DFT results

At the DD-RSH-CAM level, Pt_i in cassiterite (SnO2) (remark: a lower state may be missing; a charge may not be stable; this method missed its lab check on levels) shows a 0–0 transition energy for hole capture starting from charge state +3 of 2.41 eV, a lattice reorganization energy λ (h⁺ capture, initial q = +3) of 1.87 eV, a mean phonon energy Eph for capture of a hole by the +3 charge state of 53 meV, a Huang–Rhys factor S (lower bound, hole capture, q = +3) of 35.2 and a ΔEb (classical, nonradiative hole capture, q = +3) of 0.04 eV.
According to DD-RSH-CAM, interstitial Al in ceria (CeO2) [Fm-3m] (remark: a lower state may be missing; this method missed its lab check on levels) has a 0–0 transition energy for hole capture starting from charge state +2 of 3.33 eV, a lattice reorganization energy λ (h⁺ capture, initial q = +2) of 1.06 eV, a mean phonon energy Eph for capture of a hole by the +2 charge state of 65 meV, a Huang–Rhys factor S (lower bound, hole capture, q = +2) of 16.4, a ΔEb (classical, nonradiative hole capture, q = +2) of 1.21 eV and a free-to-bound emission peak (radiative hole capture, initial q = +2) of 2.27 eV.
According to DD-RSH-CAM, Ti_i in sinoite (Si2ON2) (remark: a lower state may be missing; this method missed its lab check on levels) has a 0–0 transition energy for hole capture starting from charge state +1 of 4.98 eV, a lattice reorganization energy λ (h⁺ capture, initial q = +1) of 0.82 eV, a mean phonon energy Eph for capture of a hole by the +1 charge state of 82 meV, a Huang–Rhys factor S (lower bound, hole capture, q = +1) of 9.9, a ΔEb (classical, nonradiative hole capture, q = +1) of 5.31 eV and a free-to-bound emission peak (radiative hole capture, initial q = +1) of 4.16 eV.
According to r2SCAN with HSE06 band edges, Sb on Al's site in InAl7N8 [Cm] (an ordered alloy, on the 2a site with 4 N neighbours at a mean 1.91 Å) has a 0–0 transition energy for hole capture starting from charge state +1 of 2.67 eV, a lattice reorganization energy λ (h⁺ capture, initial q = +1) of 1.01 eV, a mean phonon energy Eph for capture of a hole by the +1 charge state of 70 meV, a Huang–Rhys factor S (lower bound, hole capture, q = +1) of 14.3, a ΔEb (classical, nonradiative hole capture, q = +1) of 0.69 eV and a free-to-bound emission linewidth at 300 K (hole capture in charge state +1) of 0.67 eV.
According to HSE06, Re_Si in zincblende Ge0.5Si0.5 has a ZPL position for electron capture by a center of charge 0 of 0.68 eV.
According to DD-RSH-CAM, interstitial Ta in zinc-blende GaSb [F-43m] (remark: an unsure finite-size correction; a lower state may be missing; this method missed its lab check on levels) has a ZPL position for electron capture by a center of charge +2 of 0.55 eV, a lattice relaxation energy for electron capture by the +2 charge state of 0.11 eV, a mean phonon energy Eph for capture of an electron by the +2 charge state of 18 meV, a lower-bound estimate of the Huang–Rhys parameter S for electron trapping in charge state +2 of 6.4, a classical barrier height Eb for radiationless electron capture at defect charge +2 of 0.42 eV and a PL band maximum ħω_max for radiative capture of a CBM electron in charge state +2 of 0.44 eV.
According to DD-RSH-CAM, Mo_Sc in ordered Sc0.125Al0.875N [Cm, No. 8] (an ordered alloy) has a ZPL position for electron capture by a center of charge +2 of 3.74 eV, a lattice relaxation energy for electron capture by the +2 charge state of 0.79 eV, a mean phonon energy Eph for capture of an electron by the +2 charge state of 98 meV, a lower-bound estimate of the Huang–Rhys parameter S for electron trapping in charge state +2 of 8.1, a classical barrier height Eb for radiationless electron capture at defect charge +2 of 2.73 eV and a PL band maximum ħω_max for radiative capture of a CBM electron in charge state +2 of 2.94 eV.
At the HSE06 level, Ag_C in 4H-SiC (on the 2b site with 4 Si neighbours at a mean 1.88 Å) (remark: a lower state may be missing) shows a 0–0 transition energy for hole capture starting from charge state +1 of 1.63 eV, a lattice reorganization energy λ (h⁺ capture, initial q = +1) of 0.26 eV, a mean phonon energy Eph for capture of a hole by the +1 charge state of 75 meV, a ΔEb (classical, nonradiative hole capture, q = +1) of 1.82 eV, a free-to-bound emission peak (radiative hole capture, initial q = +1) of 1.37 eV and a free-to-bound emission linewidth at 300 K (hole capture in charge state +1) of 0.35 eV.
At the r2SCAN with HSE06 band edges level, interstitial Pd in rutile TiO2 [P42/mnm] (remark: a lower state may be missing; a charge may not be stable) shows a 0–0 transition energy for hole capture starting from charge state +3 of 1.79 eV, a lattice reorganization energy λ (h⁺ capture, initial q = +3) of 0.93 eV, a mean phonon energy Eph for capture of a hole by the +3 charge state of 63 meV, a Huang–Rhys factor S (lower bound, hole capture, q = +3) of 14.7, a ΔEb (classical, nonradiative hole capture, q = +3) of 0.20 eV and a free-to-bound emission linewidth at 300 K (hole capture in charge state +3) of 0.62 eV.
At the HSE06 level, Be on Mo's site in 2H-MoS2 [P63/mmc] shows a 0–0 transition energy for hole capture starting from charge state -2 of 0.96 eV, a lattice reorganization energy λ (h⁺ capture, initial q = -2) of 0.04 eV, a free-to-bound emission peak (radiative hole capture, initial q = -2) of 0.92 eV and a free-to-bound emission linewidth at 300 K (hole capture in charge state -2) of 0.11 eV.
At the r2SCAN+rVV10 with HSE06 band edges level, Ru_Cd in hexagonal CdS shows a ZPL position for electron capture by a center of charge +2 of 1.43 eV, a lattice relaxation energy for electron capture by the +2 charge state of 0.43 eV, a mean phonon energy Eph for capture of an electron by the +2 charge state of 32 meV, a lower-bound estimate of the Huang–Rhys parameter S for electron trapping in charge state +2 of 13.4, a classical barrier height Eb for radiationless electron capture at defect charge +2 of 0.57 eV and a PL FWHM (300 K, electron capture, initial charge +2) of 0.37 eV.
According to DD-RSH-CAM, Cu_Mg in MgO (remark: this method missed its lab check on levels) has a 0–0 transition energy for hole capture starting from charge state -1 of 6.11 eV, a lattice reorganization energy λ (h⁺ capture, initial q = -1) of 1.49 eV, a mean phonon energy Eph for capture of a hole by the -1 charge state of 73 meV, a Huang–Rhys factor S (lower bound, hole capture, q = -1) of 20.3, a ΔEb (classical, nonradiative hole capture, q = -1) of 3.59 eV and a free-to-bound emission peak (radiative hole capture, initial q = -1) of 4.62 eV.
According to HSE06, Na_i in BN [F-43m, No. 216] (remark: the carriers may be the host's own; a lower state may be missing; this method missed its lab check on levels) has a 0–0 transition energy for hole capture starting from charge state 0 of 4.76 eV, a lattice reorganization energy λ (h⁺ capture, initial q = 0) of 1.62 eV, a mean phonon energy Eph for capture of a hole by the 0 charge state of 82 meV, a Huang–Rhys factor S (lower bound, hole capture, q = 0) of 19.8, a ΔEb (classical, nonradiative hole capture, q = 0) of 1.51 eV and a free-to-bound emission peak (radiative hole capture, initial q = 0) of 3.13 eV.
According to HSE06, Au on Zn's site in wurtzite ZnO [P63mc] has a 0–0 transition energy for hole capture starting from charge state -1 of 1.53 eV, a lattice reorganization energy λ (h⁺ capture, initial q = -1) of 0.67 eV, a mean phonon energy Eph for capture of a hole by the -1 charge state of 47 meV, a Huang–Rhys factor S (lower bound, hole capture, q = -1) of 14.3, a ΔEb (classical, nonradiative hole capture, q = -1) of 0.28 eV and a free-to-bound emission peak (radiative hole capture, initial q = -1) of 0.86 eV.
At the r2SCAN with HSE06 band edges level, S_Si in Si shows a ZPL position for electron capture by a center of charge +2 of 0.73 eV.
At the r2SCAN with HSE06 band edges level, Rh_Ga in CuAu-ordered Ga0.5Al0.5As [P-4m2, No. 115] (an ordered alloy) shows a 0–0 transition energy for hole capture starting from charge state -1 of 0.93 eV, a lattice reorganization energy λ (h⁺ capture, initial q = -1) of 0.12 eV, a mean phonon energy Eph for capture of a hole by the -1 charge state of 28 meV, a Huang–Rhys factor S (lower bound, hole capture, q = -1) of 4.1, a ΔEb (classical, nonradiative hole capture, q = -1) of 1.39 eV and a free-to-bound emission linewidth at 300 K (hole capture in charge state -1) of 0.19 eV.